| formula | symmetry | theory | 365 nm k value of the film | n_film(365 nm) |
|---|---|---|---|---|
| Tb₃Mn₂Co₇ | #166 | r2SCAN, with independent particles | 2.79 | 2.27 |
| Ti3Co4Cu | R-3m | r2SCAN, with independent particles | 3.68 | 3.27 |
| GeSe₂ | #164 | r2SCAN, with independent particles | 1.65 | 3.19 |
| Sc2HfN3 | C2/m | r2SCAN, with independent particles | 0.64 | 2.60 |
| Sc₁₂Ni₆Si | #204 | r2SCAN, with independent particles | 2.45 | 2.05 |
| Sc₅Au₃ | #193 | r2SCAN+rVV10, with independent particles | 2.29 | 2.03 |
| Gd₂Mo₂O₇ | #88 | r2SCAN+U with the gap of HSE06, with independent particles | 0.06 | 2.40 |
| Sc₂Cu₂In | #127 | r2SCAN, with independent particles | 2.08 | 2.12 |
| ZrSiTe | P4/nmm | r2SCAN+rVV10, with independent particles | 2.06 | 3.22 |
| BaGaBi₂ | #15 | r2SCAN, with independent particles | 2.80 | 2.19 |
| CuInTe2 | I-42d | r2SCAN+rVV10 with the gap of HSE06, with independent particles | 1.16 | 3.03 |
| RuIr₃O₈ | #71 | r2SCAN, with independent particles | 1.00 | 2.75 |
| G-phase Ta₆Co₁₆Si₇ | - | r2SCAN, with independent particles | 2.93 | 2.41 |
| Y₃Ni₂Zn₉ | #71 | r2SCAN+rVV10, with independent particles | 2.28 | 1.73 |
| Ti₃SiN₂ | #194 | r2SCAN, with independent particles | 2.19 | 1.91 |
| AlSbO₃ | #148 | r2SCAN with the gap of HSE06, with independent particles | 0.00 | 2.10 |